Q: What does HSE06 hybrid DFT give for ZrAuZn2 [Cmcm]?
A: The density of states within about 0.4 eV of the Fermi level is 0.372 states/eV per atom.

Q: What does DFT-LDA give for a neutral H interstitial in BaIrRhB2 [I-4m2] (25-atom cell)?
A: The density of states within about 0.4 eV of the Fermi level is 0.282 states/eV per atom.

Q: What does DFT (PBEsol) give for silver substituting for platinum (next to 2 Fe, 7 Pd and 3 Pt) in Fe2Pd5Pt5 [C2/m] (site fraction 1/15)?
A: The density of states within about 0.4 eV of the Fermi level is 0.958 states/eV per atom, the spin polarisation near the Fermi level is -11.85 %, the net spin moment of the cell is 26.43 μB and the largest spin moment on one atom is 3.259 μB.

Q: What does r2SCAN meta-GGA give for C substituting for N (next to 2 Nb, 1 Ti and 3 W) in TiNbW2N4 [Amm2] (1 in 12)?
A: The density of states within about 0.4 eV of the Fermi level is 0.179 states/eV per atom.

Q: What does HSE03 give for sulfur substituting for boron (site 2 of 2) in AlB8Nb2Ta [P6/mmm] (site fraction 1/32)?
A: The density of states within about 0.4 eV of the Fermi level is 0.254 states/eV per atom.

Q: What does HSE06 hybrid DFT give for a neutral Au-on-In antisite in Ca3Au2AgIn3 [P31m] (27-atom cell)?
A: The density of states within about 0.4 eV of the Fermi level is 0.413 states/eV per atom.

Task: estimate the DFT (PBEsol) result for neutral gallium on the iron site (next to 4 Fe and 4 Ni) in Fe2GaNi inverse Heusler alloy (periodic cell with 32 atoms).
Answer: density of states within about 0.4 eV of the Fermi level 0.667 states/eV per atom, spin polarisation near the Fermi level -23.18 %, net spin moment of the cell 34.85 μB and largest spin moment on one atom 2.649 μB

Q: What does DFT-LDA give for bismuth substituting for silicon in Co2HfSi2 [I4/mmm] (Bi doping level: 25%)?
A: The density of states within about 0.4 eV of the Fermi level is 0.724 states/eV per atom, the net spin moment of the cell is 0.000 μB and the largest spin moment on one atom is 0.000 μB.

Q: What does HSE06 hybrid DFT give for the neutral gallium vacancy (next to 6 Ga and 6 Mo) in C2Ga2Mo3Ti [P3m1] (periodic cell with 32 atoms)?
A: The density of states within about 0.4 eV of the Fermi level is 0.356 states/eV per atom.

Task: estimate the TASK result for Ag substituting for Zn (site 1 of 3) in Ca2Zn3Al [Cm] (16.7% Ag).
Answer: density of states within about 0.4 eV of the Fermi level 0.378 states/eV per atom

Q: What does DFT-LDA give for S substituting for N (next to 1 Mo and 5 Sc) in Sc3MoN4 [P2/c] (1 in 16)?
A: The density of states within about 0.4 eV of the Fermi level is 0.227 states/eV per atom.

Task: estimate the vdW-DF3-opt1 result for oxygen substituting for carbon (next to 3 Hf and 3 Zr) in C3Hf2Zr2 [P-1] (site fraction 1/12).
Answer: density of states within about 0.4 eV of the Fermi level 0.359 states/eV per atom

Task: estimate the r²SCAN+D3(BJ) result for palladium substituting for tantalum (site 2 of 2) in 4H(b)-tantalum(IV) selenide (site fraction 1/12).
Answer: density of states within about 0.4 eV of the Fermi level 0.571 states/eV per atom

Q: What does HSE12 give for palladium substituting for cobalt in CCo2MnSn [P4/mmm] (site fraction 1/12)?
A: The density of states within about 0.4 eV of the Fermi level is 0.244 states/eV per atom, the spin polarisation near the Fermi level is 10.87 %, the net spin moment of the cell is 33.1 μB and the largest spin moment on one atom is 3.161 μB.

Q: What does DFT (PBEsol) give for Gd2GePd4Si3 [Amm2]?
A: The density of states within about 0.4 eV of the Fermi level is 0.605 states/eV per atom, the spin polarisation near the Fermi level is -17.87 %, the shear modulus (Hill average) is 53.68 GPa, the Young's modulus (Hill average) is 142.3 GPa, the highest zone-centre vibration of the computed cell is 418.0 cm⁻¹ and the largest spin moment on one atom is 7.003 μB.

Task: estimate the rev-vdW-DF2 result for beta-Ti3Au [Pm-3n].
Answer: density of states within about 0.4 eV of the Fermi level 1.112 states/eV per atom

Q: What does r²SCAN+SOC give for niobium substituting for zirconium (8-fold site) in Ge4Zr5 [P63/mcm] (site fraction 1/20)?
A: The density of states within about 0.4 eV of the Fermi level is 0.435 states/eV per atom.

Task: estimate the DFT-LDA result for Cr4MnTi3 [Im-3m].
Answer: density of states within about 0.4 eV of the Fermi level 1.366 states/eV per atom

Q: What does r2SCAN meta-GGA give for zinc substituting for aluminum (site 3 of 5) in Al9Mo2Pt [R3] (site fraction 1/36)?
A: The density of states within about 0.4 eV of the Fermi level is 0.385 states/eV per atom.

Task: estimate the DFT (PBEsol) result for a neutral In vacancy (next to 3 Ag, 6 In, 1 Ni and 1 Pd) in PdNi2Ag3In9 [P3m1] (45-atom cell).
Answer: density of states within about 0.4 eV of the Fermi level 0.332 states/eV per atom

Task: estimate the HSE06 hybrid DFT result for aluminum substituting for indium (site 1 of 2) in In6YZn [P4/mmm] (site fraction 1/24).
Answer: density of states within about 0.4 eV of the Fermi level 0.414 states/eV per atom

Q: What does DFT-LDA give for Se substituting for S (next to 2 Ta and 1 W) in Ta3WS6Te2 [P1] (1 in 24)?
A: The density of states within about 0.4 eV of the Fermi level is 0.547 states/eV per atom.

Q: What does r2SCAN meta-GGA give for Pb substituting for V (14-fold site) in Ta3NbV6Si6 [Amm2] (16.7% Pb)?
A: The density of states within about 0.4 eV of the Fermi level is 0.659 states/eV per atom.

Q: What does r2SCAN meta-GGA give for cadmium substituting for niobium (site 3 of 3) in 4Ha-niobium(IV) selenide (site fraction 1/12)?
A: The density of states within about 0.4 eV of the Fermi level is 0.659 states/eV per atom.